Crystal & Symmetry & System & Theory & Remark & Result \\
\hline
monoclinic Ti2IrNiSi2 & P21/m, No. 11 & - & LDA & doubtful: the average over energy may be far from the value at the Fermi level itself, and can even change the other way & DOS near EF (about ±0.4 eV) 0.678 states/eV per atom \\
orthorhombic TiTaN & Cmmm, No. 65 & - & PET-OMat-S (machine-learned potential) & - & lowest zone-center optical phonon frequency (negative if imaginary) 67.65 cm⁻¹ \\
rhombohedral BiAs & R3m, No. 160 & - & rSCAN & doubtful: the gap is so narrow that the bands may be crossed or inverted & calculated minimum vertical band gap 0.311 eV \\
tetragonal Zr3Si5C8 & P-4, No. 81 & under biaxial strain of +1% in the (100) plane & PBE & - & harmonic average of the effective mass of holes over crystal directions 0.731 m_0 \\
tetragonal MgZr11Si8 & P4/m, No. 83 & - & PET-OMat-S (machine-learned potential) & - & elastic stiffness constant C44 99.54 GPa \\
cubic Co2RuSi & Fm-3m, No. 225 & - & PBEsol & without LO-TO splitting & top zone-centre optical mode 271 cm⁻¹ \\
Ag4CuInSn2 & Pm & -2% biaxial strain in the (010) plane & TPSS & - & DOS near EF (about ±0.2 eV) 0.307 states/eV per atom \\
monoclinic ordered In0.5Ga0.5AlO3 & Cm, No. 8 & under biaxial strain of -2% in the (010) plane & HSE06 & - & calculated band gap Eg 4.9 eV \\
tetragonal ordered CaZr0.5Ti0.5O3 & I4/m, No. 87 & - & PBEsol & - & density ρ 4.375 g/cm³; mean nearest-neighbour (NN) spacing 2.053 angstrom; unit-cell edge length a 5.478 angstrom; unit-cell parameter c 7.974 angstrom; average distance from the Ca site to its 12 nearest neighbors 2.785 angstrom \\
gamma-TiCu & - & +0.75% [110] uniaxial strain & r2SCAN & - & ⟨ε⊥⟩ -0.189 % \\
Ge3N4 & I-43d & +2.4% uniaxial strain along [110] & HSE06@PBE & - & calculated minimum vertical band gap 3.129 eV \\
monoclinic HfMoO5 & Cm, No. 8 & Cm atomic arrangement with 71% mixed pairs & HSE06 & - & calculated band gap Eg 3.0 eV \\
rhombohedral Zr3Mo3Bi2 & R32, No. 155 & - & PBE & - & formation energy from the elements 0.1 eV atom⁻¹ \\
NdNiPdAl3 & P63/mmc & -1% biaxial strain in the (0001) plane & PBEsol & - & net magnetization 0.6 μ_B/atom \\
rhombohedral PbZnSeTe & R3m, No. 160 & - & PBE & - & DOS near EF (about ±0.2 eV) 0.098 states/eV per atom \\
monoclinic LiSb3O8 & P21/c, No. 14 & - & r2SCANh & - & calculated minimum vertical band gap 2.591 eV \\